With r2SCAN + transition-state theory with r2SCAN vibrations, we obtain for W_ad on the Si-terminated (101) surface of WSi2 (C11b) (non-reconstructed surface, lowest-γ termination) (remark: this method missed its lab check on pure metals' adatoms; a lower path may exist; uses lower magnetic states in which it wasn't relaxed; this ideal face wouldn't be stable in equilibrium; may not be converged with the cell's size) a log10 of the surface mass-transport diffusivity δD in cm³/s at 100 °C (across [010], stoichiometric crystal) of -66.1, a log10 of the surface mass-transport diffusivity δD in cm³/s at 300 °C (across [010], stoichiometric crystal) of -45.9 and a log10 of the surface mass-transport diffusivity δD in cm³/s at 400 °C (across [010], stoichiometric crystal) of -40.3.